First-principles data

alpha-Al2O3 (R-3c, #167), (Ge(Al) + Y(Al)) complex, ground-state structure at each charge state q by hybrid DFT (HSE06) (remark: its two charges lie on unlike sites or axes; not checked against measurements) → transition level above valence band (+1/-1) 5.68 eV, pressure coefficient of the transition level's height above the valence band (+1/-1) 33 meV/GPa, pressure coefficient of the transition level's depth below the conduction band (+1/-1) 19 meV/GPa
one gallium atom on free-standing monolayer 1H-MoSe2 with a vacancy of one molybdenum and three of its selenium neighbours (cut from the upper face), adsorbed from above, 77-atom sheet supercell by r2SCAN+rVV10 → highest filled level relative to the vacuum (on the atom's side) -5.16 eV, lowest empty level relative to the vacuum (on the atom's side) -4.59 eV
antipolar o-Hf0.5Zr0.5O2 (Pbca), in-plane lattice fixed to the polar phase's (101) plane at +2% biaxial strain, most stable orientation of this phase, one Hf16Zr16O64 special quasirandom structure by DFT-LDA (remark: not checked against measurements) → shortest edge of the pseudocubic cell 4.997 Å, middle edge of the pseudocubic cell 5.097 Å, longest edge of the pseudocubic cell 5.222 Å
hydroxylated (101) face of α-cristobalite SiO2 with 4.9 OH nm⁻² present as single silanols, band of the antisymmetric Hf-O stretch of OH bonded to Hf (one mode per cell) at the reacting site before the step Hf-O-H* + Ti(OMe)4 → Hf-O-Ti(OMe)3* + MeOH (earlier: HfCl4 binds at O-H and loses Cl as HCl, then H2O replaces the grafted group's Cl with OH, releasing HCl (three times)), cell covering 1.6 square nanometres by rev-vdW-DF2 (remark: not checked against measurements; less sure, as it couples to atoms that were held) → infrared intensity (per cell, field normal to the surface) 0.4 km/mol
gaseous TiF4(CO), name: carbonyltetrafluorotitanium by r2SCAN-D4//ωB97X-D3(BJ) (remark: not checked against measurements) → adiabatic electron affinity (the anion is in loosely held pieces) 1.15 eV, anion vertical detachment energy (the anion is in loosely held pieces) 2.16 eV
O interstitial near the SiO2/4H-SiC(1-100) interface, 1.8 Å into the 4H-SiC from interface 2, bonded to 1 C + 1 Si at charge +2, bonded to 3 Si at charge -2, Fermi level at the VBM of 4H-SiC, against O2 molecules by DFT (r2SCAN) (remark: one site in one model; includes a wider rearrangement of the stack; not checked against measurements) → formation energy (charge -1) 2.98 eV
monoclinic ZrO2 (P21/c), Ti on Zr's site next to Y on Zr's site, charge -1 by DFT (r2SCAN) (remark: such values missed their lab check) → initial-state O 1s binding-energy shift from the perfect crystal (one atom 4.2 Å from the defect's centre) -0.39 eV
β-Ga2O3 (C2/m, #12), (F(O) + Fe(Ga)) complex, charge +1, spin 5/2, on the O site with 3 Ga at a mean 1.91 Å and the Ga site with 6 O at a mean 2.00 Å, about C1 symmetry, nucleus: Fe with 5 O at 1.93 to 2.10 Å and 1 F at 2.19 Å, part of the defect and with the most spin by hybrid DFT (HSE06) (remark: transition-metal guests' couplings missed their lab check; the orbital term is left out, and may be large) → principal ⁵⁷Fe hyperfine value (smallest in size) -19.6 MHz, principal ⁵⁷Fe hyperfine value (middle in size) -20.0 MHz, principal ⁵⁷Fe hyperfine value (largest in size) -20.1 MHz, core-polarization part of the isotropic ⁵⁷Fe hyperfine coupling -29.9 MHz
bare Al(111), ordered monolayer of the phosphonic acid C18H39O3P (R-PO(OH)2 → RPO3* + H2, R = octadecyl), 4.15 molecules per nm², 2 per cell by BEEF-vdW on rev-vdW-DF2 geometries (remark: not checked against measurements; a thicker slab binds a little more weakly) → reaction energy per molecule (from the uncoated surface and the gas, negative if favourable) -4.19 eV
clean, distorted cubic TaN(100) surface, Pt atom (bonded to 4 C, and to Ta of the surface) of intact adsorbed Pt(MeCp)Me3, surface coverage 0.65 nm⁻² by r2SCAN+rVV10 (remark: the thin slab distorts; the surface is metastable, as it has a lower form; partly dissociated, with a bond stretched by over 18%) → shortest bond length Pt-C 2.03 Å, longest bond length Pt-C 2.40 Å, bond length Pt-Ta (to the surface) 2.65 Å, height above the adsorbate-free surface's top heavy atom 2.1 Å
reaction MoH2Cp2(g) + 2/3 Si3H8(g) → MoSi2(s) + 2 CpH(g) + 8/3 H2(g) by r2SCAN+rVV10//rev-vdW-DF2 (remark: this method missed its lab check, putting depositions too far uphill) → electronic reaction energy -1.61 eV, reaction free energy with each gas at 1 bar (200 °C) -3.33 eV, reaction free energy with each gas at 1 bar (300 °C) -3.68 eV, reaction free energy with each gas at 1 bar (400 °C) -4.03 eV
adsorbate-free Pt (111) facet, C atom (in C2H5; bonded to 3 H and C; one of 2 alike) of reacted AlEt3 (split into C2H5Al (on Pt) and 2 × C2H5 (on Pt)), surface coverage 0.94 nm⁻² by PBEsol ΔSCF on r2SCAN+rVV10 geometries (remark: its lab check passed, but had no case like this; other products may be lower) → core-level C 1s binding energy (from the Fermi level, calibrated to one measured line) 283.62 eV
aqueous Si-Ge scission with NH2O⁻ as the etching species (SiH(GeH3)2-GeH3 cluster for SiGe), associative attack at 1 molar etchant, with 3 more water molecules included explicitly by PBE0-D3(BJ)/SMD//B3LYP-D4 (remark: this method missed its lab check; no saddle was found, so a constrained structure stands in for it) → Gibbs energy of the first transition state relative to the separated reactants (Si-O forms, 25 °C) 35.2 kJ/mol, Gibbs energy of the second transition state relative to the separated reactants (Si-Ge breaks, 25 °C) 51.0 kJ/mol
WN (Pm-3m, #221), Na(i) by optB86b-vdW on r2SCAN geometries (remark: not checked against measurements) → solution energy (against bulk Na) 0.64 eV
ScF3 (100) facet at its site of sixfold coordination, ligand transfer F* + AlCl(CH3)2 → Cl* + AlF(CH3)2, which hands Cl to a top Sc atom (originally bonded to 6 F), simulation cell with a 1.62 nm² cross-section parallel to the surface by rev-vdW-DF2//r2SCAN+rVV10 (remark: r2SCAN+rVV10 missed its lab check on barriers; a higher saddle may lie on the way; a lower path may exist) → activation barrier (from the adsorbed state) 0.58 eV, transition-state energy (relative to the separated reactants) -1.35 eV, reverse barrier (from the adsorbed products) 0.92 eV, overall barrier (largest rise from any state to a later one, desorption included) 2.16 eV
Si0.5Ge0.5(100)(2×1) with one Cl per dimer atom, etch step (*Ge)2(*GeCl)SiCl + Cl(g) → (*Ge)2SiCl2 + *GeCl• (Cl• breaking the Si-Ge dimer bond, from the Si side), initial Si site coordination: 1 Cl at 2.04 Å + 3 Ge at 2.38/2.39/2.46 Å, A_cell = 1.22 nm² by HSE06-D3(BJ)//r2SCAN+rVV10 with a ωB97M-V cluster correction (remark: r2SCAN+rVV10 missed its lab check on barriers; its electronic state is in doubt; one random arrangement of the alloy; semilocal DFT tends to lower or remove radicals' barriers; without the halogen atom's spin-orbit coupling) → transition-state energy (relative to the separated reactants) -1.30 eV
amorphous indium-zinc oxide (1:3 In:Zn), In atom (bonded to 4 O; to 5 O without the defect; 2.23 Å from the defect) at an O vacancy (charge 0; the missing O was bonded to 2 In and 2 Zn; nearest metals Zn at 1.8 Å, In at 2.2 Å, In at 2.2 Å, Zn at 2.4 Å and Zn at 3.1 Å) by DFT (r2SCAN) (remark: such values missed their lab check, which had only other elements; a learned potential made the glass; it may ionize in a larger cell) → quadrupole coupling C_Q of ¹¹⁵In 125 MHz, field-gradient asymmetry η 0.54
exchange reaction TiH3Br(g) + SiH4(g) → TiH4(g) + SiH3Br(g) by ωB97X-D3(BJ) → Ti-H distance (new bond in the first product) 1.69 Å, Ti-H Mayer bond order (new bond in the first product) 0.97, Hirshfeld charge on the Ti in the first product 0.57 e, Si-Br distance (new bond in the second product) 2.21 Å, Si-Br Mayer bond order (new bond in the second product) 1.13, Hirshfeld charge on the Si in the second product 0.31 e
transfer of one hydrogen atom from HCOOH* to the surface, leaving COOH*, on Ir(111) initially covered with 1.9 EtCp groups/nm², 1.61 nm² of surface per periodic cell by harmonic transition-state theory on r2SCAN+rVV10//rev-vdW-DF2 (remark: the same calculation in rev-vdW-DF2 missed its lab check on clean surfaces' barriers) → log10 of the forward rate constant in s⁻¹ (200 °C) 7.0, log10 of the forward rate constant in s⁻¹ (300 °C) 7.6, log10 of the forward rate constant in s⁻¹ (400 °C) 8.1, log10 of the backward rate constant in s⁻¹ (300 °C, per site at unit coverages) 1.1
reaction Hf(cyclo[CCHCHCHCH])(Cp)* → Hf(cyclo[CCHCHCHCH])* + (Cp)* on Hf/N-terminated HfN(100) by harmonic transition-state theory on optB88-vdW//rev-vdW-DF2 (remark: the same calculation in rev-vdW-DF2 missed its lab check on barriers; a lower minimum than the products' lies just after the saddle; DFT didn't follow the whole path) → log10 of the backward rate constant in s⁻¹ (300 °C, per site at unit coverages) 8.1
Si–H bond oxidation in SiH(OH)2-H by aqueous H2O2, +3 explicit H2O, 1 M etchant, 1-step oxidation by PBE0-D3(BJ)/SMD//B3LYP-D4 (remark: this method missed its lab check) → Gibbs energy of the reactant complex relative to the separated reactants (25 °C) 17.4 kJ/mol, Gibbs energy of the transition state relative to the separated reactants (Si-O forms, H-O forms, Si-H breaks and O-O breaks, 25 °C) 108.7 kJ/mol, Gibbs energy of the product complex relative to the separated reactants (25 °C) -438.3 kJ/mol
unsupported 6-cation-layer Hf0.5Zr0.5O2 (001) slab cleaved from the antipolar Pbca phase, indexed on a 10.0 × 5.2 × 5.1 Å cell, Hf and Zr in alternate planes, bare, doped with 2 N for O and 1 O vacancy per 53 Å² cell, dopants in the outermost cation layer by LDA on r2SCAN+rVV10 geometries (remark: not checked against measurements; includes a lasting rearrangement of the host) → solution energy (taking up NH3 and giving off H2O) 2.447 eV per N, change on doping in the vacuum-level step (face near the dopants minus far face) 0.28 eV
otherwise H-covered Si(110), band of the Si-H stretch of SiH bonded to three Si (2 modes per cell) beside the reacting site before the step Si2H6(g) → SiH3* + SiH3* (at two bonded surface atoms (bare Ge and bare Ge)), 1.3 nm² cell by DFT (PBEsol) → mean length of the stretching bonds 1.510 Å
the gas-phase ligand exchange RhH2F4 + SiH4 → RhH3F3 + SiH3F by ωB97X-D3(BJ) (remark: a species has a lower, rearranged form) → Rh-H distance (new bond in the first product) 1.56 Å, Rh-H Mayer bond order (new bond in the first product) 0.78, Hirshfeld charge on the Rh in the first product 0.69 e
normal spinel MgAl2O4, Mn(Al) by r2SCAN with HSE06 band edges (remark: less sure for a partly filled d or f shell; the host's gap may be too narrow; this method missed its lab check) → transition level above valence band (+1/0) 3.38 eV, transition level below conduction band (+1/0) 3.81 eV, transition level above valence band (0/-1) 4.47 eV, transition level below conduction band (0/-1) 2.71 eV
exchange reaction TaH2F3(g) + BH3(g) → TaH3F2(g) + BH2F(g) by ωB97X-D3(BJ) → reaction entropy at 298 K and 1 bar 15.3 J/(mol K), zero-point contribution to the reaction enthalpy 1.5 kJ/mol
rutile SnO2, Pt(Sn) by DD-RSH-CAM → distance from the Pt atom to its nearest neighbour, O (charge +1) 1.92 Å, displacement of the Pt atom from the lattice site (charge +1) 0.01 Å, distance from the Pt atom to its nearest neighbour, O (charge 0) 2.01 Å, displacement of the Pt atom from the lattice site (charge 0) 0.00 Å
CdTe (F-43m) with P replacing 3.12% of the Te atoms (4.5×10²⁰ cm⁻³), neutral dopants in a periodic supercell, lattice constants fixed at the undoped r2SCAN+rVV10 values, without SOC by HSE06 on r2SCAN geometries (remark: this method missed its lab check) → rise of the absorption edge (undoped host with as many holes in rigid bands) 0.262 eV, optical effective mass (undoped host with as many holes in rigid bands) 0.593 m_e, unscreened plasma energy (undoped host with as many holes in rigid bands) 1.02 eV
amorphous In-Ga-Zn oxide (In:Ga:Zn = 1:1:4), O atom (bonded to 2 In and 2 Zn; 3.69 Å from the defect) at interstitial H (charge +1; as a hydroxyl; nearest metals Zn at 2.4 Å, Ga at 2.4 Å, Zn at 2.6 Å, In at 2.7 Å and Ga at 3.3 Å) by DFT (r2SCAN) (remark: not checked against measurements; a learned potential made the glass; includes a lasting rearrangement of the glass; without the cell's charged background, about 0.2 eV higher per unit of positive charge; with the core hole its sign may differ) → initial-state O 1s binding-energy shift (relative to its element's mean in the defect-free film) 0.55 eV, initial-state O 1s binding-energy shift (relative to the same atom without the defect) 0.11 eV
B/P co-doped amorphous silica (3 B and 2 P per 14 Si, Si28B6P4O75 supercell), reaction P-O + CH3OH → P-OCH3 + H-O of one molecule with one P-O bond, at a representative 1.57 Å P–O bond, attacked P coordinated by 4 O, leaving O by 1 P and 1 Si, P–O–Si angle 163° by r2SCAN+rVV10 (remark: the glass is a bond-switching model) → zero-point correction to the energy of the molecule beside the bond before it reacts (relative to the free gas and the empty glass) 0.07 eV, zero-point correction to the reaction energy (from the free gas and the empty glass) 0.10 eV
bilayer of α-In2Se3-type Ga2Te3 (fourfold side down) on α-In2Se3-type Ga2Te3 (fourfold side up) midway between AcBbA BcCaB and AcBbA CaAbC stacking, sites labeled bottom to top, uppercase for anions and lowercase for cations by r2SCAN+rVV10 (remark: not checked against measurements; a layer's own planes slip at some shifts, so it may keep its form only by symmetry) → energy relative to AcBbA BcCaB stacking 16.44 meV per unit cell, interlayer spacing between the facing atomic planes 3.678 Å
O_i near the SiO2/GaN interface, both polar faces of GaN, 0.8 Å into the amorphous SiO2 from interface 1, the Ga face, (0001), of GaN against SiO2, bonded to 2 Ga + 1 Si at charge +1, bonded to 1 Ga + 1 Si at charge -2 by DFT (r2SCAN) (remark: one site in one model; a metastable level in HSE06; the defect moves or rebonds away from this site; the same calculation in HSE06 missed its lab check) → transition level above valence band of GaN (0/-1) 1.40 eV, transition level above valence band of GaN (-1/-2) 1.32 eV